First-principles data

When MgIr4B3 [Pmmm] is calculated with r2SCAN meta-GGA, the partial DOS of Ir 5d states at EF per eV and Ir atom is 0.37 and the partial DOS of B 2p states at EF per eV and B atom is 0.10.
We ran r2SCAN meta-GGA on BaIn₉Ru₂ [P6/mmm, #191] and found that its partial DOS of Ba 5d states at EF per eV and Ba atom is 0.18, its partial DOS of Ru 4d states at EF per eV and Ru atom is 0.58, its partial DOS of In 5s states at EF per eV and In atom is 0.028 and its partial DOS of In 5p states at EF per eV and In atom is 0.26.
When cubic Mn₇O₁₂Pb is calculated with r²SCAN+U, the partial DOS of Pb 6s states at EF per eV and Pb atom is 0.005, the partial DOS of Pb 6p states at EF per eV and Pb atom is 0.002, the partial DOS of Mn 3d states at EF per eV and Mn atom is 0.18 and the partial DOS of O 2p states at EF per eV and O atom is 0.087.
When BiNbSn [Fddd, #70] is calculated with r2SCAN meta-GGA, the partial DOS of Nb 4d states at EF per eV and Nb atom is 0.73, the partial DOS of Sn 5s states at EF per eV and Sn atom is 0.024, the partial DOS of Sn 5p states at EF per eV and Sn atom is 0.23, the partial DOS of Bi 6s states at EF per eV and Bi atom is 0.031 and the partial DOS of Bi 6p states at EF per eV and Bi atom is 0.11.
We ran r²SCAN+rVV10 on Bi₂Sn₅Y₃ [Cmmm, #65] and found that its partial DOS of Y 4d states at EF per eV and Y atom is 0.49, its partial DOS of Sn 5s states at EF per eV and Sn atom is 0.044, its partial DOS of Sn 5p states at EF per eV and Sn atom is 0.31, its partial DOS of Bi 6s states at EF per eV and Bi atom is 0.066 and its partial DOS of Bi 6p states at EF per eV and Bi atom is 0.31.
We ran r2SCAN meta-GGA on Ti3TaNi12 [P4/mmm] and found that its partial DOS of Ti 3d states at EF per eV and Ti atom is 1.01, its partial DOS of Ta 5d states at EF per eV and Ta atom is 1.78 and its partial DOS of Ni 3d states at EF per eV and Ni atom is 0.33.
When Au₃InSn₂ [I4/mmm, #139] is calculated with r2SCAN meta-GGA, the partial DOS of Au 5d states at EF per eV and Au atom is 0.083, the partial DOS of In 5s states at EF per eV and In atom is 0.14, the partial DOS of In 5p states at EF per eV and In atom is 0.45, the partial DOS of Sn 5s states at EF per eV and Sn atom is 0.072 and the partial DOS of Sn 5p states at EF per eV and Sn atom is 0.61.
We ran r2SCAN meta-GGA on AlLa₆Zn₂ [Immm, #71] and found that its partial DOS of La 5d states at EF per eV and La atom is 1.36, its partial DOS of La 4f states at EF per eV and La atom is 0.14, its partial DOS of Zn 3d states at EF per eV and Zn atom is 0.017 and its partial DOS of Al 3p states at EF per eV and Al atom is 0.65.